First-principles data

crystal	space group	system	theory	remark	result
the gas-phase reaction HfCl4(PMe3) → HfCl4 + PMe3	-	-	a collision-limit estimate on PBE0-D3(BJ)	not checked against measurements	log10 of an upper bound on the high-pressure rate constant in s⁻¹ (200 °C) 6.4; log10 of an upper bound on the high-pressure rate constant in s⁻¹ (300 °C) 8.5; log10 of an upper bound on the high-pressure rate constant in s⁻¹ (400 °C) 9.9
B-Ta2O5	-	F interstitial (F(i))	DFT (r2SCAN)	the spin is unsure; a lower state may be missing	unpaired electrons (charge -1) 0.0
clean W(110)	-	reaction LaCp3 → C15H14La* + H* (by C-H scission; LaCp3 = tris(cyclopentadienyl)lanthanum), 1.13 nm² cell	rev-vdW-DF2//r2SCAN+rVV10	not checked against measurements	reaction energy (from the separated reactants to the adsorbed products, with the surface annealed) -4.09 eV
TiB2	P6/mmm	Mo migration by the interstitial mechanism	PBEsol on r2SCAN geometries	not checked against measurements; may not be converged with the cell's size	solution energy at the highest saddle (against bulk Mo) 13.60 eV
amorphous HfO2 with a surface OH density of 6.7 nm⁻²	-	C atom (bonded to O and 2 C, and to O of the surface) of intact adsorbed hexafluoroacetylacetone (enol), coverage 0.84 per nm²	HSE06 ΔSCF on r2SCAN+rVV10 geometries	not checked against measurements; one small patch, and a learned potential made the glass; at best metastable, as a reacted form is lower; a bond of the surface opens	core-level C 1s binding-energy shift (relative to C bonded to O and 2 C in gaseous Hhfac, 1.31, 1.36 and 1.52 Å from its heavy neighbours) -0.75 eV
one Ru atom on suspended single-layer 1H-TaS2 containing one Ta vacancy	-	-	r2SCAN+rVV10 on rev-vdW-DF2 geometries	this method missed its lab check; noisy, as this method makes the sheet falsely magnetic	binding energy (at its deepest site, against the free atom, positive if bound) 11.39 eV; energy relative to an adatom on the pristine sheet (at its deepest site) -6.96 eV
slab of Si(111) whose top-layer atoms are each capped with one H	-	etch step (*Si)SiHCl2 → *SiCl + SiHCl(g) (SiHCl leaving), 1.15 nm² cell	r2SCAN+rVV10	its k-points omit Γ, so the gap may be too wide	highest occupied level of the slab (before the step, relative to vacuum) -5.32 eV; lowest unoccupied level of the slab (before the step, relative to vacuum) -3.88 eV; highest occupied level of the slab (after the step, with any gaseous product gone, relative to vacuum) -5.25 eV; lowest unoccupied level of the slab (after the step, with any gaseous product gone, relative to vacuum) -3.83 eV
rutile phase of TiO2	-	(100) film strained 50% of the way to the lattice of RuO2, space group Pnn2	r2SCAN+rVV10	not checked against measurements	strain energy relative to the stress-free cell 25.6 meV per formula unit; mean in-plane stress (positive if tensile) 4.1 GPa; strain imposed on the film's plane through the basal lattice constant (positive if tensile) -1.29 %; strain imposed on the film's plane through lattice constant c (positive if tensile) 2.63 %
the gas-phase silylation RuCl2(CO)3 + SiH4 → Ru(SiH3)Cl(CO)3 + HCl	-	-	transition-state theory with Eckart tunneling on PW6B95-D3(BJ)//ωB97X-D3(BJ)	not checked against measurements	log10 of the rate constant in cm³ molecule⁻¹ s⁻¹ (100 °C, high-pressure limit) -14.6; log10 of the rate constant in cm³ molecule⁻¹ s⁻¹ (200 °C, high-pressure limit) -14.3; log10 of the rate constant in cm³ molecule⁻¹ s⁻¹ (300 °C, high-pressure limit) -14.1; log10 of the rate constant in cm³ molecule⁻¹ s⁻¹ (400 °C, high-pressure limit) -13.9
reaction Ti(Cp)* → Ti* + (Cp)* on Si/Ti-terminated C54-TiSi2(131) (axes a < b < c)	-	-	RPBE//rev-vdW-DF2	a much lower path may exist	activation barrier from the adsorbed reactant 1.84 eV
clean (100) surface of TiN	-	reaction Hf(NMe2)4 → C8H23HfN4* + H* (by C-H scission, on the surface's metal atoms; Hf(NMe2)4 = tetrakis(dimethylamido)hafnium) at a full inhibitor layer of butanethiol (bound by BuSH → C4H9S* + ½ H2; 5.6 per nm²), less one molecule per cell,, 1.78 nm² cell, gas at 10 Pa	transition-state theory on rev-vdW-DF2//r2SCAN+rVV10	not checked against measurements; from a constrained structure, not a true saddle; its electronic state is in doubt; the final products' energy is unknown; the reference layer relaxed to a lower form; with estimated vibrations	log10 of the net rate per site in s⁻¹, ignoring competing reactions (150 °C) -42.8; log10 of the net rate per site in s⁻¹, ignoring competing reactions (250 °C) -36.1; log10 of the net rate per site in s⁻¹, ignoring competing reactions (350 °C) -31.5
IrO2	P42/mnm, tetragonal	vacancy-mediated migration of Ru, on Ir's site, paired with a vacancy of Ir	DFT (r2SCAN)	this method missed its lab check; a lower path may be missing	activation energy of diffusion at a fixed vacancy concentration 4.72 eV